* TiCr4Al (space group No. 216): r²SCAN magnetic moment 0.00 μB per atom
* BaCa2Cu (space group P4/mmm): r²SCAN Ba 5p orbital occupancy per atom 6.0, occupied Ba 5p band centre relative to EF -14.52 eV, Cu 3d orbital occupancy per atom 9.9, occupied Cu 3d band centre relative to EF -2.75 eV
* Sr4BiNTe (space group No. 63): r2SCAN+rVV10 minimum Sr–N interatomic distance 2.55 Å, minimum Sr–Bi interatomic distance 3.36 Å, minimum Sr–Te interatomic distance 3.43 Å
* In4GaBi3 (space group No. 12): r2SCAN+rVV10 ħω_p 6.52 eV, RMS Fermi velocity 10.2 ×10⁵ m/s, electrical resistivity times electron MFP 12.8 ×10⁻¹⁶ Ω m², lowest Drude plasma frequency 5.18 eV, maximum plasma frequency 7.47 eV, figure of merit ρλ along the optimal transport axis 10.2 ×10⁻¹⁶ Ω m²
* NiPtO4 (space group I41md): r2SCAN+U 450 nm reflectance 24 %, 550 nm reflectance 20 %, 633 nm reflectance 29 %, 650 nm reflectance 32 %
* Sr2CoO4 (space group No. 1): r2SCAN+U volume 13.1 Å³/atom
* CrSbS2 (space group R-3m): r²SCAN density of states at the Fermi level 0.15 per eV per atom
* high-pressure orthorhombic iron tetraphosphide: r2SCAN shifted to the HSE06 gap static refractive index n(0) 3.80, ε_inf 14.5, optical constant n at 589 nm 4.36, long-wavelength birefringence 0.133, refractive-index anisotropy at 589 nm 0.342, E_onset (direct absorption, α = 1/μm) 2.24 eV
* Y3Ni2In4 (space group No. 174): r²SCAN single-crystal elastic constant C11 139 GPa, single-crystal elastic constant C12 43.7 GPa, single-crystal elastic constant C13 68.6 GPa, single-crystal elastic constant C33 102 GPa, single-crystal elastic constant C44 69.2 GPa
* La3Ni2Al7 (space group No. 166): r²SCAN imaginary dielectric function ε2 (interband only) at 3 eV 15, imaginary dielectric function ε2 (interband only) at 5 eV 8.4
* CsNi(CO3)2 (space group No. 15): HSE06 size of the largest magnetic moment inside any nickel atomic sphere 1.66 Bohr magnetons
* YSc4Ni5 (space group No. 123): r²SCAN wavelength of the reflectance dip 530 nm, reflectance at the local minimum of the reflection spectrum 36 %
* MgZr2Ni (space group No. 99): r²SCAN minimum Zr–Ni interatomic distance 2.69 Å, minimum Mg–Ni interatomic distance 2.76 Å, shortest Zr–Zr distance 3.13 Å
* Mg4VO5 (space group No. 87): r2SCAN+U average volume of magnesium atoms by Bader partitioning 4.5 Å3, average volume of vanadium atoms by Bader partitioning 9.4 Å3, average volume of oxygen atoms by Bader partitioning 13.5 Å3
* Cu2FeSiSe4 (space group No. 121): GW (G0W0@r2SCAN) computed smallest direct band-gap energy Eg,dir 1.50 eV, computed SOC-corrected band gap 1.29 eV, QP weight at the VBM 0.61, quasi-particle pole strength at the conduction band bottom 0.59
* Mg2In (space group No. 189): r²SCAN volume-normalised absorption cross-section of a small spherical particle in water over 400–700 nm 6.2 μm²/μm³, volume-normalised absorption cross-section of a small spherical particle in water over 700–1350 nm 2.3 μm²/μm³